DFT results

Formula  Symmetry  System  experiment  Method  Remark  Result
FeCoPd2AsP  #24  -  -  DFT (r2SCAN)  -  ΔE_f -0.32 eV per atom
Rb2NiS2  #71  substitutional As impurity at the S site (AsS), 25% As  -  TASK  -  theoretical HOMO-LUMO energy gap ΔE_HL 0.270 eV
Mo6MnTe6  #12  -  -  PBEsol+DMFT  not the ground state  maximum PM-phase persistent d-shell moment 4.140 μ_B; max. instantaneous d moment 4.201 μ_B
ordered Mg0.25Cd0.75Te  #121  neutral Cd vacancy defect (VCd) (site 1 of 2), 40-atom cell  -  DFT (r2SCAN)  -  theoretical widest gap in the density of states around E_F 1.641 eV; theoretical HOMO-LUMO energy gap ΔE_HL 0.000 eV
ordered Mg0.5Cd0.5O  #59  -  -  r²SCAN+D3(BJ)  -  directionally averaged hole effective mass (harmonic mean) 1.297 mₑ
Ta7Cr6  -  (10-11) surface slab, about 8 Å thick, with Fe for the outermost Cr  -  WC  -  density of states N(E) averaged over approximately E_F ± 0.2 eV 1.172 states/eV per atom; degree of spin polarisation around E_F 0.49 %; largest local magnetic moment (spin contribution) 2.234 μ_B
Na3GaH6  #225  -  -  hybrid DFT (HSE06)  -  theoretical band-gap energy 1.75 eV
Ta3AlB8  #191  substitutional Cl impurity at the B site (ClB) (site 1 of 2), 12.5% Cl  -  rSCAN  doubtful: the average over energy may be far from the value at the Fermi level itself, and can even change the other way  density of states N(E) averaged over approximately E_F ± 0.4 eV 0.249 states/eV per atom
Hf2ZrNi2Si3  C2/m  Ga substituting for Si (next to 1 Hf, 3 Ni, 1 Si and 4 Zr), 8.33% Ga  -  DFT (LDA)  -  density of states N(E) averaged over approximately E_F ± 0.4 eV 0.572 states/eV per atom
SnSTe  #109  neutral S vacancy defect (VS), 24-atom cell  -  DFT (LDA)  doubtful: the cells may differ in a second way, such as a distortion that only some of them made, so their differences needn't come from the stated change  density of states N(E) averaged over approximately E_F ± 0.4 eV 0.281 states/eV per atom
VSn4S3Se7  #156  substitutional In impurity at the Sn site (In_Sn) (site 2 of 4), 1 in 12  -  r²SCAN+D3(BJ)  -  density of states N(E) averaged over approximately E_F ± 0.4 eV 0.365 states/eV per atom; degree of spin polarisation around E_F 36.18 %; largest local magnetic moment (spin contribution) 1.692 μ_B
InAl5P2As4  #1  neutral Al-on-As antisite defect (AlAs) (site 1 of 4), 24-atom cell, from the pure elements  -  MS0  doubtful: it includes the strain energy of another functional's geometry  formation enthalpy 3.79 eV
bcc Cr  -  -  band gap = 0 eV (bcc, a metal, no gap)  HSE12s  -  theoretical band-gap energy 0.00 eV
Ta2GaC MAX phase  P63/mmc  Ir substituting for Ta, 1 in 16  -  DFT-PBEsol  -  substitutional energy 2.30 eV
CaYAuSeTe2  #63  substitutional Co impurity at the Au site (CoAu), 1 in 6  -  DFT (r2SCAN)  -  lattice constant a 4.244 Å; b 14.34 Å; lattice parameter c 10.72 Å; average nearest-neighbor distance at the 4-coordinate dopant site 2.549 Å; lattice volume change on a per-atom basis -0.762 %
ordered Mg0.2Zn0.8S0.8Te0.2  #160  -  -  PBE0  -  theoretical widest gap in the density of states around E_F 2.008 eV; theoretical HOMO-LUMO energy gap ΔE_HL 2.008 eV
Zn3SSe2  P3m1  Br substituting for S (site 2 of 2), 1 in 8  -  hybrid DFT (HSE06)  -  theoretical widest gap in the density of states around E_F 2.274 eV; theoretical HOMO-LUMO energy gap ΔE_HL 0.000 eV
ordered NbAs0.25P0.75  #25  substitutional Ti impurity at the Nb site (TiNb) (site 1 of 6), 1 in 16  -  BEEF-vdW  -  substitutional energy -0.04 eV
SrIr2Si2(100) slab  #139  4.1 Å film  -  DFT-PBEsol  -  density of states N(E) averaged over approximately E_F ± 0.2 eV 0.646 states/eV per atom
VNbMo2O10  P4mm  neutral O vacancy (next to 1 Mo and 1 Nb), 28-atom cell  -  DFT-PBEsol  -  density of states N(E) averaged over approximately E_F ± 0.4 eV 0.281 states/eV per atom; net μ_spin per cell 0.000 μ_B; largest local magnetic moment (spin contribution) 0.000 μ_B
Ba2LaTaO6  #12  substitutional P impurity at the O site (PO) (4-fold site), 1 in 24  -  r²SCAN0  -  theoretical widest gap in the density of states around E_F 3.060 eV; theoretical HOMO-LUMO energy gap ΔE_HL 3.060 eV; net μ_spin per cell 1 μ_B; largest local magnetic moment (spin contribution) 0.327 μ_B
MnCoNiSe3  #11  nanosheet, 1 layer  -  rVV10  doubtful  vacuum work function 4.86 eV
ScTi4In5(101) slab  #123  11.9 Å film  -  DFT-PBEsol  -  theoretical band-gap energy 0.00 eV
Zr2TaFe  -  (110) surface slab, about 9 Å thick, with Ru for the outermost Fe  -  HSEsol  -  density of states N(E) averaged over approximately E_F ± 0.2 eV 0.682 states/eV per atom
BaZrAs2O8  #147  substitutional Sn impurity at the As site (SnAs), 1 in 6  -  DD-r²SCANH  doubtful  theoretical widest gap in the density of states around E_F 5.138 eV
Ni3Cu3Sn2  #47  neutral Ni vacancy defect (VNi) (next to 6 Cu, 2 Ni and 4 Sn), 32-atom cell  -  hybrid DFT (HSE06)  -  density of states N(E) averaged over approximately E_F ± 0.4 eV 0.337 states/eV per atom
Sc2TeS  R3m  -  -  PET-OMAD-S (machine-learned potential)  -  wavenumber of the lowest-lying optical phonon at the Brillouin zone centre (negative if imaginary) 147.1 cm⁻¹
Hf3RhCo2  #123  -  -  AM05  -  density of states N(E) averaged over approximately E_F ± 0.4 eV 0.959 states/eV per atom; degree of spin polarisation around E_F -3.79 %
Au5Ag4Al  #123  -  -  DFT (r2SCAN)  -  lattice constant a 2.970 Å; lattice parameter c 19.40 Å
Sr2Pd4CuGe3  #115  neutral Pd vacancy defect (VPd) (site 2 of 3), 30-atom cell  -  r²SCAN+SOC  -  density of states N(E) averaged over approximately E_F ± 0.4 eV 0.500 states/eV per atom
V5Ru2  #12  -  -  PET-OMAD-S (machine-learned potential)  -  bulk modulus 223 GPa
YScPd(001) slab  #62  8.3 Å film  -  hybrid DFT (HSE06)  -  density of states N(E) averaged over approximately E_F ± 0.2 eV 0.915 states/eV per atom